First-principles data

- hydroxylated α-cristobalite SiO2(101) (single silanols, 4.9 OH/nm²), band of the bend of CH bonded to two C and Hf (mixed with the C-C stretch of CH bonded to two C and Hf; the 3rd highest in wavenumber of 6 such; 4 modes per cell) at the reacting site before the step O-Hf(C5H5)2Cl* + H2O → O-Hf(C5H5)2(OH)* + HCl (earlier: HfCp2Cl2 binds at O-H and loses Cl as HCl), cell area 1.6 nm²: PBEsol (remark: not checked against measurements) IIR per cell (E ⊥ surface) 3.5 km/mol
- otherwise H-terminated Si(001)-2×1, band of the antisymmetric Ge-H stretch of GeH2 bonded to two Ge (one mode per cell) at the reacting site after the step Ge2H6(g) → Ge2H5* + H* (at the two atoms of one dimer (bare Ge and bare Ge)), cell area 2.4 nm²: r2SCAN+rVV10 (remark: not checked against measurements; the product may have lower forms) IIR per cell (E ⊥ surface) 9.3 km/mol